compound & case & theory & remark & ¹⁷O A-tensor eigenvalue of smallest magnitude [MHz] & oxygen-17 hyperfine interaction tensor eigenvalue with the middle absolute value [MHz] & ¹⁷O principal hyperfine coupling constant (largest in magnitude) [MHz] & core spin-polarisation contribution to A$_{iso}$(¹⁷O) [MHz] \\
\hline
ferroelectric orthorhombic hafnium dioxide & hydrogen–lanthanum defect pair ($\mathrm{H_{i}}$–$\mathrm{La_{Hf}}$), charge -1, spin 1/2, about C1 symmetry, nucleus: O with 4 Hf at 2.13 to 2.23 Å and 1 H at 2.30 Å, 2.3 Å from the atom with the most spin & HSE & this charge is never the stable one; the electron may be partly the host's own & -8.75 & -8.84 & -27.1 & 4.68 \\
sapphire (aluminium oxide) & ruthenium substituting for aluminum (RuAl), charge +2, spin 3/2, about C3 symmetry, nucleus: O with 1 Ru at 1.89 Å and 3 Al at 1.91 to 2.06 Å, 1.89 Å from the atom with the most spin, mean of 3 alike & HSE & - & 6.26 & -6.70 & -15.2 & 8.07 \\